DFT results

## Al2 Lu1 O6 Y1 (P-3m1, #164)
PBE results
cell length a: 3.419 angstrom
c-axis lattice parameter: 11.48 angstrom
ρ_calc: 5.909 g/cc
avg. NN distance r_NN: 1.939 angstrom

## B1 Cs1 Se3 (P2_1/c, #14)
HSE06@PBE results
computed smallest direct gap: 2.666 eV

## Al2 Cu1 Ru1 (P4/mmm, #123), biaxially strained by -3% in the (100) plane
PET-OMat-S (machine-learned potential) results
lowest optical phonon frequency at Γ (imaginary shown as negative): 148.6 cm-1

## Ag1 Au1 In4 Sn4 (C2, #5), biaxially strained by +2.4% in the (010) plane
MS2 results
remark: doubtful
N(E) within ~0.2 eV of E_F: 0.524 states/eV per atom